Relaxed structures from a DFT study of B on C's site at the Si core of the 90° Shockley partial in SiC (F-43m)

They can include metastable forms and reference structures, such as a clean host or a free molecule. Learned potentials proposed many of the starting structures, and made any amorphous part.

The defect in the dipole's cell (BC287Si288, charge +1), relaxed in r2SCAN:
576
Lattice="15.0888 -15.1411 0.0158 16.9147 15.1411 -0.0209 0 0 12.3218" pbc="T T T"
C 15.715 -12.926 0.014
Si 17.459 -12.277 0.017
C 12.056 -10.421 0.013
C 17.396 -10.393 0.011
Si 13.837 -9.782 0.012
C 8.445 -7.89 0.019
C 13.825 -7.887 0.007
Si 10.246 -7.258 0.006
Si 15.608 -7.255 0.006
C 20.928 -5.373 0.005
Si 22.702 -4.78 0.021
Si 6.626 -4.689 0.014
C 22.755 -2.896 0.022
C 27.851 -2.917 0.008
C 6.585 -2.776 0.012
Si 2.893 -2.193 0.016
C 2.635 -0.304 0.038
Si 0.819 0.323 0.007
Si 6.077 0.46 0.046
C 27.27 2.154 0.007
C 5.869 2.307 -0.001
Si 29.046 2.825 -0.004
C 12.837 4.74 0
C 18.146 4.734 -0.001
C 23.547 4.679 0.03
Si 25.351 5.323 0.006
Si 14.613 5.366 -0.001
Si 19.947 5.356 0.004
C 9.341 7.247 -0.003
C 14.629 7.246 0.004
C 19.97 7.257 0.003
Si 11.106 7.855 0.017
Si 16.399 7.884 -0.001
Si 21.762 7.89 0.009
C 11.085 9.716 0.046
C 16.369 9.773 -0.003
C 21.75 9.8 0
Si 12.832 10.355 0.005
Si 18.136 10.409 -0.005
C 18.046 12.301 -0.011
Si 14.477 12.906 -0.016
Si 23.542 2.754 0.065
Si 24.526 -2.322 0.17
C 25.059 -0.5 0.607
C 26.594 -0.495 1.317
C 13.057 -12.939 1.549
C 20.028 -10.346 1.539
C 16.492 -7.883 1.546
C 21.775 -7.869 1.539
Si 12.932 -7.262 1.549
Si 23.547 -7.284 1.549
Si 18.26 -7.244 1.545
C 12.97 -5.36 1.546
C 18.293 -5.364 1.542
Si 9.384 -4.706 1.531
Si 14.774 -4.734 1.543
Si 20.067 -4.746 1.544
C 20.149 -2.864 1.537
C 9.443 -2.804 1.499
C 14.877 -2.841 1.541
Si 11.312 -2.189 1.52
Si 16.693 -2.206 1.534
C 22.17 -0.379 1.487
C 11.591 -0.291 1.518
C 16.92 -0.319 1.518
Si 13.425 0.332 1.522
Si 18.752 0.312 1.493
Si 30.179 0.309 1.513
Si 8.478 0.556 1.511
C 3.264 2.238 1.541
C 13.606 2.214 1.529
C 18.949 2.2 1.524
C 8.402 2.364 1.533
Si 15.403 2.847 1.531
Si 20.788 2.804 1.531
Si 4.971 2.936 1.538
Si 10.182 2.935 1.544
C 15.481 4.732 1.538
C 20.842 4.709 1.542
C 26.244 4.66 1.541
C 10.206 4.782 1.537
Si 6.692 5.422 1.515
Si 11.979 5.375 1.544
Si 17.267 5.367 1.538
C 17.29 7.259 1.54
Si 13.747 7.87 1.546
Si 19.074 7.892 1.541
C 13.717 9.747 1.548
C 19.051 9.791 1.537
Si 15.468 10.394 1.537
Si 20.834 10.435 1.538
C 15.379 12.279 1.525
Si 17.119 12.929 1.526
C 16.898 14.821 1.521
Si 14.816 -12.296 1.554
C 14.74 -10.408 1.551
Si 11.133 -9.814 1.555
Si 16.505 -9.768 1.551
C 11.134 -7.899 1.551
Si 7.546 -7.242 1.562
C 23.544 -5.44 1.558
C 7.559 -5.308 1.554
Si 25.295 -4.835 1.624
C 3.852 -2.802 1.559
Si 21.925 -2.268 1.551
Si 26.97 -2.329 1.555
Si 5.644 -2.138 1.566
C 5.37 -0.238 1.612
Si 3.484 0.356 1.567
Si 26.269 2.722 1.553
Si 22.652 5.325 1.568
C 11.985 7.237 1.555
C 22.668 7.249 1.551
C 25.267 -2.993 1.715
C 24.382 2.106 1.657
Si 23.919 0.232 1.868
Si 8.604 -2.146 3.047
C 9.089 -0.293 3.015
C 29.286 -0.338 3.013
Si 21.336 0.27 3.015
Si 27.406 0.262 2.965
C 15.718 -12.927 3.093
Si 17.461 -12.28 3.101
C 12.053 -10.429 3.091
C 17.395 -10.398 3.091
Si 13.835 -9.787 3.09
Si 19.144 -9.745 3.09
C 8.444 -7.893 3.099
C 13.826 -7.892 3.087
C 19.13 -7.878 3.085
Si 10.243 -7.252 3.092
Si 15.608 -7.257 3.085
Si 20.893 -7.261 3.082
C 15.648 -5.367 3.081
C 20.904 -5.407 3.084
C 10.268 -5.332 3.087
Si 22.671 -4.839 3.09
Si 6.659 -4.65 3.098
Si 12.085 -4.717 3.085
Si 17.432 -4.732 3.08
C 22.677 -3.015 3.087
C 27.854 -2.904 3.102
C 12.164 -2.809 3.086
C 17.534 -2.845 3.074
C 6.66 -2.67 3.099
Si 2.881 -2.197 3.092
Si 14.016 -2.2 3.079
Si 19.324 -2.22 3.073
C 2.639 -0.303 3.091
C 14.237 -0.311 3.075
C 19.539 -0.333 3.05
Si 0.829 0.324 3.074
Si 16.075 0.324 3.064
Si 10.848 0.354 3.099
C 11 2.236 3.07
C 16.264 2.21 3.067
C 21.652 2.157 3.094
C 27.245 2.16 3.066
C 5.809 2.376 3.088
Si 18.074 2.84 3.067
Si 29.035 2.813 3.063
Si 12.779 2.857 3.078
Si 7.548 3.006 3.073
C 12.838 4.733 3.082
C 18.151 4.734 3.075
C 23.544 4.678 3.129
C 7.567 4.838 3.062
Si 25.352 5.32 3.089
Si 9.338 5.411 3.078
Si 14.613 5.363 3.08
Si 19.952 5.357 3.081
C 14.628 7.244 3.084
C 9.339 7.259 3.081
C 19.977 7.264 3.08
Si 11.109 7.851 3.101
Si 16.397 7.883 3.08
Si 21.773 7.901 3.087
C 11.094 9.701 3.128
C 16.366 9.771 3.077
C 21.769 9.828 3.079
Si 12.831 10.359 3.094
Si 18.131 10.407 3.075
C 18.039 12.298 3.066
Si 14.472 12.915 3.057
Si 6.001 0.532 3.23
Si 23.53 2.755 3.186
Si 24.359 -2.345 3.267
C 23.844 -0.512 3.731
Si 8.095 0.527 4.329
C 22.302 -0.499 4.402
C 26.738 -0.382 4.549
C 13.041 -12.943 4.625
Si 14.809 -12.303 4.632
C 14.736 -10.413 4.631
C 20.023 -10.349 4.64
Si 11.152 -9.792 4.633
Si 16.501 -9.772 4.631
C 11.146 -7.888 4.629
C 16.489 -7.886 4.627
C 21.774 -7.861 4.627
Si 12.938 -7.257 4.626
Si 23.546 -7.274 4.638
Si 7.546 -7.242 4.64
Si 18.257 -7.247 4.625
C 12.976 -5.358 4.619
C 18.288 -5.37 4.622
C 23.546 -5.422 4.643
C 7.555 -5.308 4.638
Si 20.06 -4.758 4.621
Si 9.372 -4.684 4.632
Si 14.778 -4.732 4.619
C 20.135 -2.886 4.617
C 3.818 -2.83 4.628
C 9.41 -2.751 4.635
C 14.883 -2.841 4.613
Si 21.907 -2.324 4.609
Si 26.965 -2.272 4.632
Si 11.301 -2.165 4.647
Si 16.695 -2.204 4.612
Si 5.585 -2.15 4.636
C 16.917 -0.317 4.603
Si 13.428 0.338 4.637
Si 18.73 0.318 4.593
Si 30.159 0.306 4.573
C 3.249 2.233 4.631
C 13.628 2.219 4.614
C 18.937 2.206 4.611
C 8.426 2.337 4.574
Si 15.416 2.848 4.612
Si 20.769 2.819 4.618
Si 26.34 2.802 4.639
Si 4.962 2.927 4.64
Si 10.188 2.914 4.609
C 15.488 4.734 4.618
C 20.835 4.719 4.626
C 26.28 4.705 4.624
C 10.21 4.774 4.61
Si 22.645 5.337 4.65
Si 6.686 5.427 4.61
Si 11.981 5.376 4.626
Si 17.271 5.365 4.617
C 11.987 7.238 4.637
C 17.29 7.256 4.619
C 22.665 7.256 4.632
Si 13.749 7.869 4.626
Si 19.071 7.886 4.621
C 13.721 9.742 4.627
C 19.043 9.78 4.615
Si 15.468 10.396 4.616
Si 20.821 10.419 4.618
C 15.378 12.286 4.603
Si 17.119 12.931 4.605
C 16.9 14.823 4.588
Si 25.304 -4.823 4.683
C 25.282 -2.972 4.739
C 5.173 -0.279 4.69
C 11.579 -0.276 4.679
Si 3.42 0.341 4.654
C 24.557 2.14 4.742
Si 24.99 0.258 4.954
C 7.805 -0.29 5.987
Si 21.508 0.262 6.045
Si 8.325 -2.152 6.107
Si 19.335 -2.216 6.148
C 14.292 -0.316 6.149
C 19.623 -0.334 6.096
C 29.37 -0.341 6.13
Si 16.088 0.324 6.142
Si 27.572 0.261 6.084
C 21.684 2.159 6.136
Si 7.575 2.954 6.122
C 7.571 4.805 6.135
Si 9.339 5.398 6.15
C 18.04 12.298 6.15
Si 14.478 12.907 6.146
C 15.709 -12.928 6.176
Si 17.452 -12.281 6.181
C 12.058 -10.424 6.174
C 17.392 -10.394 6.173
Si 13.838 -9.784 6.173
Si 19.14 -9.73 6.17
C 8.445 -7.888 6.18
C 13.827 -7.889 6.167
C 19.134 -7.859 6.166
Si 10.246 -7.255 6.167
Si 15.609 -7.255 6.167
Si 20.902 -7.237 6.165
C 15.648 -5.363 6.162
C 20.927 -5.369 6.166
C 10.28 -5.341 6.155
Si 22.701 -4.778 6.182
Si 6.605 -4.702 6.177
Si 12.096 -4.726 6.159
Si 17.433 -4.729 6.161
C 22.755 -2.895 6.183
C 27.852 -2.916 6.169
C 6.531 -2.807 6.174
C 12.2 -2.832 6.152
C 17.537 -2.84 6.154
Si 2.883 -2.197 6.178
Si 14.037 -2.201 6.154
C 2.626 -0.308 6.201
Si 0.816 0.322 6.171
Si 6.039 0.367 6.199
C 16.271 2.212 6.153
C 27.27 2.154 6.168
C 5.867 2.264 6.156
C 11.069 2.35 6.15
Si 18.074 2.844 6.151
Si 23.542 2.754 6.226
Si 29.047 2.823 6.158
Si 12.823 2.902 6.156
C 18.149 4.734 6.159
C 23.547 4.68 6.19
C 12.864 4.766 6.163
Si 25.352 5.324 6.167
Si 14.628 5.38 6.161
Si 19.948 5.354 6.165
C 9.339 7.249 6.158
C 14.637 7.256 6.165
C 19.967 7.253 6.164
Si 11.105 7.857 6.179
Si 16.403 7.889 6.16
Si 21.757 7.884 6.17
C 11.085 9.718 6.207
C 16.369 9.775 6.158
C 21.736 9.788 6.16
Si 12.832 10.357 6.166
Si 18.133 10.408 6.156
Si 24.526 -2.321 6.331
Si 10.915 0.503 6.278
C 25.059 -0.499 6.768
Si 8.818 0.513 7.311
C 26.594 -0.494 7.479
C 9.419 -2.744 7.613
C 22.168 -0.378 7.647
C 8.444 2.326 7.631
C 13.057 -12.94 7.712
Si 14.816 -12.298 7.717
C 14.74 -10.409 7.713
C 20.026 -10.357 7.696
Si 11.134 -9.815 7.714
Si 16.504 -9.769 7.713
C 11.136 -7.901 7.707
C 16.492 -7.883 7.708
C 21.772 -7.866 7.699
Si 12.934 -7.264 7.707
Si 23.545 -7.283 7.71
Si 7.548 -7.239 7.722
Si 18.259 -7.242 7.706
C 12.974 -5.362 7.702
C 18.292 -5.362 7.703
C 23.544 -5.438 7.718
C 7.557 -5.303 7.711
Si 9.376 -4.677 7.671
Si 14.776 -4.733 7.702
Si 20.066 -4.744 7.706
C 20.148 -2.862 7.698
C 3.835 -2.814 7.722
C 14.883 -2.839 7.699
Si 21.924 -2.267 7.712
Si 26.97 -2.329 7.716
Si 11.344 -2.162 7.675
Si 16.698 -2.202 7.694
Si 5.619 -2.148 7.738
C 11.76 -0.304 7.72
C 16.93 -0.316 7.679
Si 3.484 0.347 7.735
Si 13.502 0.327 7.702
Si 18.756 0.314 7.655
Si 30.182 0.309 7.678
C 3.258 2.232 7.701
C 13.642 2.219 7.695
C 18.953 2.202 7.687
Si 26.269 2.722 7.714
Si 20.79 2.806 7.693
Si 4.973 2.916 7.684
Si 15.421 2.851 7.696
Si 10.196 2.955 7.68
C 15.492 4.737 7.7
C 20.843 4.71 7.703
C 26.244 4.66 7.702
C 10.216 4.801 7.697
Si 22.653 5.326 7.729
Si 6.687 5.424 7.67
Si 11.988 5.386 7.702
Si 17.273 5.37 7.7
C 11.989 7.246 7.716
C 17.292 7.26 7.701
C 22.669 7.25 7.712
Si 13.75 7.876 7.707
Si 19.073 7.891 7.702
C 13.719 9.751 7.71
C 19.047 9.788 7.699
Si 15.469 10.396 7.699
Si 20.827 10.428 7.7
C 15.381 12.281 7.688
Si 17.12 12.93 7.69
C 16.903 14.821 7.689
Si 25.295 -4.834 7.786
C 5.336 -0.257 7.79
C 24.382 2.106 7.818
C 25.267 -2.993 7.876
Si 23.919 0.233 8.029
C 9.109 -0.28 9.007
Si 27.406 0.262 9.126
Si 19.145 -9.748 9.245
C 13.826 -7.892 9.248
C 19.131 -7.879 9.245
Si 10.243 -7.25 9.242
Si 15.608 -7.256 9.246
Si 20.893 -7.262 9.242
C 15.647 -5.366 9.243
C 20.904 -5.408 9.245
C 10.271 -5.331 9.223
Si 12.089 -4.722 9.238
Si 17.432 -4.731 9.242
C 22.677 -3.015 9.248
C 12.179 -2.821 9.237
C 17.533 -2.844 9.237
Si 14.03 -2.199 9.239
Si 19.324 -2.218 9.236
Si 8.617 -2.116 9.189
C 19.539 -0.331 9.215
C 29.286 -0.338 9.176
Si 0.837 0.324 9.244
Si 10.87 0.342 9.208
Si 16.1 0.324 9.239
Si 21.337 0.271 9.178
C 11.008 2.237 9.211
C 16.273 2.211 9.237
C 27.245 2.16 9.227
C 5.818 2.363 9.234
Si 18.079 2.842 9.232
Si 29.035 2.814 9.225
Si 12.782 2.856 9.226
Si 7.564 2.981 9.166
C 12.842 4.735 9.239
C 18.154 4.736 9.238
C 7.572 4.826 9.199
Si 25.352 5.321 9.249
Si 9.338 5.413 9.229
Si 14.616 5.364 9.239
Si 19.954 5.358 9.243
C 14.63 7.245 9.244
C 9.338 7.261 9.242
C 19.978 7.265 9.242
Si 16.399 7.884 9.241
Si 21.774 7.903 9.248
C 16.367 9.772 9.239
C 21.771 9.83 9.239
Si 18.133 10.408 9.237
C 18.042 12.299 9.232
Si 14.472 12.916 9.219
C 15.721 -12.927 9.257
Si 17.465 -12.282 9.26
C 12.053 -10.429 9.252
C 17.396 -10.399 9.253
Si 13.835 -9.787 9.251
C 8.445 -7.892 9.259
Si 22.671 -4.839 9.252
Si 6.663 -4.644 9.258
C 27.854 -2.903 9.264
C 6.665 -2.669 9.258
Si 2.886 -2.197 9.259
C 2.654 -0.304 9.27
C 14.291 -0.313 9.258
C 21.653 2.158 9.256
Si 23.53 2.755 9.347
C 23.544 4.679 9.291
Si 11.109 7.852 9.261
C 11.095 9.702 9.29
Si 12.832 10.36 9.255
Si 24.359 -2.345 9.428
Si 6.031 0.516 9.369
C 23.844 -0.512 9.892
Si 8.146 0.555 10.333
C 22.302 -0.499 10.564
C 26.737 -0.382 10.71
Si 30.159 0.307 10.735
C 8.417 2.366 10.69
Si 10.169 2.918 10.733
C 13.043 -12.942 10.787
Si 14.81 -12.301 10.794
C 14.736 -10.412 10.793
C 20.029 -10.347 10.795
Si 11.151 -9.791 10.793
Si 16.502 -9.771 10.791
C 11.144 -7.885 10.785
C 16.489 -7.886 10.788
C 21.778 -7.869 10.784
Si 12.937 -7.257 10.786
Si 23.548 -7.275 10.798
Si 7.547 -7.241 10.8
Si 18.257 -7.247 10.784
C 12.975 -5.36 10.78
C 18.287 -5.37 10.783
C 23.546 -5.423 10.805
C 7.562 -5.308 10.795
Si 20.06 -4.759 10.783
Si 25.304 -4.823 10.844
Si 9.386 -4.701 10.772
Si 14.777 -4.734 10.782
C 20.135 -2.887 10.779
C 3.84 -2.818 10.793
C 9.448 -2.798 10.756
C 14.884 -2.843 10.779
Si 21.907 -2.325 10.771
Si 26.964 -2.272 10.794
Si 11.31 -2.194 10.785
Si 16.696 -2.204 10.778
Si 5.622 -2.142 10.804
C 11.57 -0.297 10.802
C 16.925 -0.318 10.779
Si 3.453 0.346 10.828
Si 13.431 0.332 10.787
Si 18.734 0.317 10.762
C 3.263 2.235 10.792
C 13.609 2.214 10.777
C 18.939 2.206 10.776
Si 15.407 2.846 10.775
Si 20.77 2.82 10.781
Si 26.34 2.802 10.8
Si 4.974 2.935 10.778
C 15.482 4.732 10.78
C 20.835 4.72 10.788
C 26.28 4.706 10.785
C 10.211 4.776 10.764
Si 22.646 5.338 10.811
Si 6.696 5.418 10.756
Si 11.978 5.374 10.779
Si 17.269 5.365 10.779
C 11.987 7.236 10.797
C 17.29 7.256 10.781
C 22.666 7.257 10.793
Si 13.748 7.867 10.786
Si 19.073 7.889 10.782
C 13.721 9.741 10.789
C 19.049 9.786 10.777
Si 15.468 10.396 10.778
Si 20.831 10.428 10.779
C 15.379 12.286 10.766
Si 17.12 12.931 10.767
C 16.899 14.823 10.752
C 25.281 -2.972 10.901
C 5.244 -0.265 10.879
C 24.556 2.14 10.903
Si 24.99 0.258 11.115
B 8.336 -0.259 12.144
Si 21.509 0.262 12.207
Si 27.571 0.261 12.244
Si 19.144 -9.729 12.327
C 19.137 -7.86 12.326
Si 20.905 -7.242 12.323
C 15.646 -5.365 12.325
C 10.279 -5.349 12.316
Si 12.094 -4.731 12.321
Si 17.432 -4.731 12.323
C 12.193 -2.833 12.317
C 17.537 -2.843 12.318
Si 8.454 -2.216 12.283
Si 14.028 -2.208 12.318
Si 19.336 -2.217 12.311
C 14.259 -0.32 12.317
C 19.626 -0.335 12.261
C 29.367 -0.342 12.29
Si 16.074 0.321 12.309
Si 10.802 0.445 12.316
C 16.259 2.209 12.315
C 21.684 2.158 12.297
C 10.978 2.285 12.304
Si 18.069 2.843 12.313
Si 12.775 2.87 12.312
Si 7.587 2.96 12.264
C 7.579 4.805 12.296
Si 9.344 5.397 12.306
